Calculated properties

## gas-phase reaction AlCl3 + H2O → AlCl2(OH) + HCl
transition-state theory on ωB97M-V results
remark: not checked against measurements; the saddle lies below the separated products; the reactants first form a complex; the barrier from the reactants' complex may be much higher
log10 of the rate per molecule in s⁻¹ under 100 Pa of the co-reactant (200 °C): 5.1
log10 of the rate per molecule in s⁻¹ under 100 Pa of the co-reactant (300 °C): 4.8
log10 of the rate per molecule in s⁻¹ under 100 Pa of the co-reactant (400 °C): 4.6

## the gas-phase reaction InEt3 + HF → InEt2F + C2H6
transition-state theory on ωB97M-V//PBE0-D3(BJ) results
remark: not checked against measurements; the reactants first form a complex; the barrier from the reactants' complex may be much higher
log10 of the rate per molecule in s⁻¹ under 100 Pa of the co-reactant (200 °C): 2.8
log10 of the rate per molecule in s⁻¹ under 100 Pa of the co-reactant (300 °C): 2.8
log10 of the rate per molecule in s⁻¹ under 100 Pa of the co-reactant (400 °C): 2.8